Calculated properties

Task: estimate the r²SCAN result for cubic GaRhSc2 in Fm-3m.
Answer: free-carrier plasma frequency 5.34 eV, Fermi velocity v_F (rms) 6.25 ×10⁵ m/s and λ × ρ_0 11.0 ×10⁻¹⁶ Ω m²

Q: What does r²SCAN give for Zr3O in P6322?
A: The free-carrier plasma frequency is 2.41 eV, the Fermi velocity v_F (rms) is 2.31 ×10⁵ m/s, the λ × ρ_0 is 21.5 ×10⁻¹⁶ Ω m², the lowest plasma frequency ω_p is 1.85 eV, the maximum Drude plasma frequency is 3.25 eV and the ρλ product along the best axis is 11.7 ×10⁻¹⁶ Ω m².

Q: What does r²SCAN give for tetragonal GeMg3Pt12 in P4/mmm?
A: The free-carrier plasma frequency is 4.51 eV, the Fermi velocity v_F (rms) is 3.78 ×10⁵ m/s, the λ × ρ_0 is 10.0 ×10⁻¹⁶ Ω m², the lowest plasma frequency ω_p is 3.69 eV, the maximum Drude plasma frequency is 4.87 eV and the ρλ product along the best axis is 8.68 ×10⁻¹⁶ Ω m².

Q: What does r²SCAN give for Sc2MgIr5B2 in P4/mbm?
A: The free-carrier plasma frequency is 3.33 eV, the Fermi velocity v_F (rms) is 4.36 ×10⁵ m/s, the λ × ρ_0 is 22.5 ×10⁻¹⁶ Ω m², the lowest plasma frequency ω_p is 2.80 eV, the maximum Drude plasma frequency is 4.21 eV and the ρλ product along the best axis is 17.2 ×10⁻¹⁶ Ω m².

Q: What does r²SCAN give for BaGaSn in P3m1?
A: The free-carrier plasma frequency is 3.27 eV, the Fermi velocity v_F (rms) is 5.42 ×10⁵ m/s, the λ × ρ_0 is 25.8 ×10⁻¹⁶ Ω m², the lowest plasma frequency ω_p is 3.01 eV, the maximum Drude plasma frequency is 3.39 eV and the ρλ product along the best axis is 24.4 ×10⁻¹⁶ Ω m².

Q: What does r²SCAN give for orthorhombic AlAu3Sr2 in Pmm2?
A: The free-carrier plasma frequency is 4.57 eV, the Fermi velocity v_F (rms) is 5.92 ×10⁵ m/s, the λ × ρ_0 is 15.8 ×10⁻¹⁶ Ω m², the lowest plasma frequency ω_p is 3.73 eV, the maximum Drude plasma frequency is 5.03 eV and the ρλ product along the best axis is 13.5 ×10⁻¹⁶ Ω m².

Task: estimate the r2SCAN+rVV10 result for rhombohedral Ba8NS3Se3 in R-3m.
Answer: free-carrier plasma frequency 0.42 eV, Fermi velocity v_F (rms) 1.45 ×10⁵ m/s, λ × ρ_0 461 ×10⁻¹⁶ Ω m², lowest plasma frequency ω_p 0.39 eV, maximum Drude plasma frequency 0.43 eV and ρλ product along the best axis 434 ×10⁻¹⁶ Ω m²

Task: estimate the r²SCAN result for monoclinic In5Mn2Ti4 in P2/m.
Answer: free-carrier plasma frequency 2.44 eV, Fermi velocity v_F (rms) 2.87 ×10⁵ m/s, λ × ρ_0 25.5 ×10⁻¹⁶ Ω m², lowest plasma frequency ω_p 1.05 eV, maximum Drude plasma frequency 3.67 eV and ρλ product along the best axis 11.7 ×10⁻¹⁶ Ω m²

Q: What does r²SCAN give for orthorhombic InRu6V5 in Immm?
A: The free-carrier plasma frequency is 3.04 eV, the Fermi velocity v_F (rms) is 2.41 ×10⁵ m/s, the λ × ρ_0 is 14.2 ×10⁻¹⁶ Ω m², the lowest plasma frequency ω_p is 2.57 eV, the maximum Drude plasma frequency is 3.40 eV and the ρλ product along the best axis is 11.2 ×10⁻¹⁶ Ω m².

Task: estimate the r²SCAN result for tetragonal Ag4Pd2Sr in I4/mmm.
Answer: free-carrier plasma frequency 4.47 eV, Fermi velocity v_F (rms) 6.85 ×10⁵ m/s, λ × ρ_0 17.7 ×10⁻¹⁶ Ω m², lowest plasma frequency ω_p 3.86 eV, maximum Drude plasma frequency 4.74 eV and ρλ product along the best axis 15.4 ×10⁻¹⁶ Ω m²

Task: estimate the r²SCAN result for monoclinic Pd6PtTi2 in C2/m.
Answer: free-carrier plasma frequency 3.02 eV, Fermi velocity v_F (rms) 2.67 ×10⁵ m/s, λ × ρ_0 16.5 ×10⁻¹⁶ Ω m², lowest plasma frequency ω_p 2.64 eV, maximum Drude plasma frequency 3.34 eV and ρλ product along the best axis 13.7 ×10⁻¹⁶ Ω m²

Q: What does r²SCAN give for ScGaSi in Cmcm?
A: The free-carrier plasma frequency is 5.42 eV, the Fermi velocity v_F (rms) is 6.20 ×10⁵ m/s, the λ × ρ_0 is 11.7 ×10⁻¹⁶ Ω m², the lowest plasma frequency ω_p is 3.92 eV, the maximum Drude plasma frequency is 7.35 eV and the ρλ product along the best axis is 6.77 ×10⁻¹⁶ Ω m².

Q: What does r²SCAN give for orthorhombic Pd2YZn5 in Immm?
A: The free-carrier plasma frequency is 5.45 eV, the Fermi velocity v_F (rms) is 7.25 ×10⁵ m/s, the λ × ρ_0 is 12.5 ×10⁻¹⁶ Ω m², the lowest plasma frequency ω_p is 4.71 eV, the maximum Drude plasma frequency is 5.95 eV and the ρλ product along the best axis is 10.5 ×10⁻¹⁶ Ω m².

Task: estimate the r²SCAN result for cubic AgAuInZr in F-43m.
Answer: free-carrier plasma frequency 4.95 eV, Fermi velocity v_F (rms) 7.22 ×10⁵ m/s and λ × ρ_0 14.7 ×10⁻¹⁶ Ω m²

Task: estimate the r2SCAN+U result for MnSbO4 in Cm.
Answer: free-carrier plasma frequency 1.57 eV, Fermi velocity v_F (rms) 4.88 ×10⁵ m/s, λ × ρ_0 98.0 ×10⁻¹⁶ Ω m², lowest plasma frequency ω_p 0.08 eV, maximum Drude plasma frequency 2.71 eV and ρλ product along the best axis 32.8 ×10⁻¹⁶ Ω m²

Q: What does r²SCAN give for tetragonal Mo5TaV4 in P4/mmm?
A: The free-carrier plasma frequency is 7.38 eV, the Fermi velocity v_F (rms) is 7.01 ×10⁵ m/s, the λ × ρ_0 is 6.79 ×10⁻¹⁶ Ω m², the lowest plasma frequency ω_p is 6.84 eV, the maximum Drude plasma frequency is 7.64 eV and the ρλ product along the best axis is 6.33 ×10⁻¹⁶ Ω m².

Task: estimate the r²SCAN result for orthorhombic In4Ni2SrY in Amm2.
Answer: free-carrier plasma frequency 3.73 eV, Fermi velocity v_F (rms) 4.87 ×10⁵ m/s, λ × ρ_0 18.4 ×10⁻¹⁶ Ω m², lowest plasma frequency ω_p 3.46 eV, maximum Drude plasma frequency 4.19 eV and ρλ product along the best axis 14.7 ×10⁻¹⁶ Ω m²

Task: estimate the r²SCAN result for tetragonal Ta3Ti in P4/mmm.
Answer: free-carrier plasma frequency 6.16 eV, Fermi velocity v_F (rms) 4.41 ×10⁵ m/s, λ × ρ_0 6.14 ×10⁻¹⁶ Ω m², lowest plasma frequency ω_p 6.02 eV, maximum Drude plasma frequency 6.45 eV and ρλ product along the best axis 5.84 ×10⁻¹⁶ Ω m²

Q: What does r²SCAN give for monoclinic Ge2La2Rh in C2/m?
A: The free-carrier plasma frequency is 2.38 eV, the Fermi velocity v_F (rms) is 2.62 ×10⁵ m/s, the λ × ρ_0 is 27.7 ×10⁻¹⁶ Ω m², the lowest plasma frequency ω_p is 1.94 eV, the maximum Drude plasma frequency is 2.94 eV and the ρλ product along the best axis is 22.5 ×10⁻¹⁶ Ω m².

Task: estimate the r2SCAN+rVV10 result for orthorhombic Ag2BiTe3 in Cmcm.
Answer: free-carrier plasma frequency 3.86 eV, Fermi velocity v_F (rms) 5.52 ×10⁵ m/s, λ × ρ_0 18.9 ×10⁻¹⁶ Ω m², lowest plasma frequency ω_p 3.50 eV, maximum Drude plasma frequency 4.08 eV and ρλ product along the best axis 17.3 ×10⁻¹⁶ Ω m²

Q: What does r2SCAN+U give for trigonal Ba3Fe2GaO9 in P-3m1?
A: The free-carrier plasma frequency is 1.76 eV, the Fermi velocity v_F (rms) is 2.23 ×10⁵ m/s, the λ × ρ_0 is 42.4 ×10⁻¹⁶ Ω m², the lowest plasma frequency ω_p is 1.60 eV, the maximum Drude plasma frequency is 1.83 eV and the ρλ product along the best axis is 38.6 ×10⁻¹⁶ Ω m².

Task: estimate the r²SCAN result for BaCu2Zn3 in P6/mmm.
Answer: free-carrier plasma frequency 5.62 eV, Fermi velocity v_F (rms) 6.73 ×10⁵ m/s, λ × ρ_0 11.5 ×10⁻¹⁶ Ω m², lowest plasma frequency ω_p 4.61 eV, maximum Drude plasma frequency 7.24 eV and ρλ product along the best axis 7.76 ×10⁻¹⁶ Ω m²

Q: What does r²SCAN give for Ca3Au4Ge2 in C2/m?
A: The free-carrier plasma frequency is 3.86 eV, the Fermi velocity v_F (rms) is 5.37 ×10⁵ m/s, the λ × ρ_0 is 18.9 ×10⁻¹⁶ Ω m², the lowest plasma frequency ω_p is 2.75 eV, the maximum Drude plasma frequency is 4.93 eV and the ρλ product along the best axis is 11.8 ×10⁻¹⁶ Ω m².

Q: What does r2SCAN+U give for orthorhombic Cr2FeIrO8 in Cmmm?
A: The free-carrier plasma frequency is 2.31 eV, the Fermi velocity v_F (rms) is 2.18 ×10⁵ m/s, the λ × ρ_0 is 22.0 ×10⁻¹⁶ Ω m², the lowest plasma frequency ω_p is 2.02 eV, the maximum Drude plasma frequency is 2.79 eV and the ρλ product along the best axis is 15.8 ×10⁻¹⁶ Ω m².

Task: estimate the r²SCAN result for orthorhombic CaCu4Sc2Si4 in Immm.
Answer: free-carrier plasma frequency 3.32 eV, Fermi velocity v_F (rms) 4.85 ×10⁵ m/s, λ × ρ_0 22.8 ×10⁻¹⁶ Ω m², lowest plasma frequency ω_p 1.93 eV, maximum Drude plasma frequency 4.55 eV and ρλ product along the best axis 12.9 ×10⁻¹⁶ Ω m²

Task: estimate the r²SCAN result for hexagonal F9RbZn3 in P6/mmm.
Answer: free-carrier plasma frequency 2.63 eV, Fermi velocity v_F (rms) 3.19 ×10⁵ m/s, λ × ρ_0 23.1 ×10⁻¹⁶ Ω m², lowest plasma frequency ω_p 2.34 eV, maximum Drude plasma frequency 3.14 eV and ρλ product along the best axis 16.4 ×10⁻¹⁶ Ω m²

Task: estimate the r²SCAN result for orthorhombic Cu3S2Te2Ti in Cmm2.
Answer: free-carrier plasma frequency 2.21 eV, Fermi velocity v_F (rms) 3.02 ×10⁵ m/s, λ × ρ_0 32.2 ×10⁻¹⁶ Ω m², lowest plasma frequency ω_p 1.12 eV, maximum Drude plasma frequency 3.44 eV and ρλ product along the best axis 14.2 ×10⁻¹⁶ Ω m²

Q: What does r²SCAN give for monoclinic C3Ga3Hf2Ta4 in C2/c?
A: The free-carrier plasma frequency is 3.26 eV, the Fermi velocity v_F (rms) is 4.75 ×10⁵ m/s, the λ × ρ_0 is 23.7 ×10⁻¹⁶ Ω m², the lowest plasma frequency ω_p is 2.44 eV, the maximum Drude plasma frequency is 3.67 eV and the ρλ product along the best axis is 19.5 ×10⁻¹⁶ Ω m².

Task: estimate the r²SCAN result for tetragonal CoFeGe2Sr in I-4m2.
Answer: free-carrier plasma frequency 2.12 eV, Fermi velocity v_F (rms) 2.68 ×10⁵ m/s, λ × ρ_0 31.8 ×10⁻¹⁶ Ω m², lowest plasma frequency ω_p 1.80 eV, maximum Drude plasma frequency 2.65 eV and ρλ product along the best axis 22.7 ×10⁻¹⁶ Ω m²

Q: What does r²SCAN give for tetragonal AlGa4Sr2Zn3 in P-4m2?
A: The free-carrier plasma frequency is 5.36 eV, the Fermi velocity v_F (rms) is 8.60 ×10⁵ m/s, the λ × ρ_0 is 15.4 ×10⁻¹⁶ Ω m², the lowest plasma frequency ω_p is 4.01 eV, the maximum Drude plasma frequency is 5.91 eV and the ρλ product along the best axis is 12.8 ×10⁻¹⁶ Ω m².

Q: What does r²SCAN give for Rh2Ge in Fm-3m?
A: The free-carrier plasma frequency is 7.47 eV, the Fermi velocity v_F (rms) is 7.62 ×10⁵ m/s and the λ × ρ_0 is 6.76 ×10⁻¹⁶ Ω m².

Task: estimate the r²SCAN result for tetragonal Fe2RuTi3 in P4/mmm.
Answer: free-carrier plasma frequency 3.26 eV, Fermi velocity v_F (rms) 3.88 ×10⁵ m/s, λ × ρ_0 20.3 ×10⁻¹⁶ Ω m², lowest plasma frequency ω_p 1.81 eV, maximum Drude plasma frequency 3.78 eV and ρλ product along the best axis 15.2 ×10⁻¹⁶ Ω m²